formula  space group  theory  formation energy [eV/atom]  experimental value
Hf2Ni4Si4Ti  Immm  r2SCAN  -0.8  -
AtHOPb  Pnma  r2SCAN  -1.0  -
Na2O7RaU2  I4/mmm  r2SCAN+U  -3.1  -
Ba2Cu3O2Se2  I4/mmm  r2SCAN  -1.5  -
Ge4Pd  P4/nbm  r2SCAN+rVV10  0.1  -
Hf2N4NiY  Cmcm  r2SCAN  -1.5  -
CoNiSi2Y  I-4m2  r2SCAN  -0.8  -
Cs3Pa3S8U  R-3m  r2SCAN+rVV10  -1.8  -
Sr3Zn3Si2  Cmcm  r2SCAN  -0.4  -
La2S6ScTi  P2_1/c  r2SCAN  -2.2  -
AuIr2Te3Y6  C2/m  r2SCAN+rVV10  -1.2  -
Mo3NbTi2  Imma  r2SCAN  -0.1  -
Hg5Mn2  P4/mbm  r2SCAN  0.0  formation enthalpy -9.19 kJ/mol
CaS8Y6  Fm-3m  r2SCAN  -2.4  -
C6H5AgN2O2S  P2_1/c  r2SCAN+rVV10  -0.2  -
Ca2WMoO6  P21/c  r2SCAN+U  -2.7  -